KBiTi2O6 (I4mm) by HSE06 with spin-orbit coupling → computed band gap 3.90 eV [expt.: K0.5Bi0.5TiO3 (alloy, P4mm): optical gap = 3.01 eV (ceramic, direct, (αhν)^2 plot, UV-visible Tauc plot)]
MoNaO2 (R-3m, No. 166) by r2SCAN meta-GGA → current spin polarization along the optimal direction 0.0 %, max. AM spin splitting 0.00 eV, mean altermagnetic spin-splitting energy ⟨ΔE⟩ 0.000 eV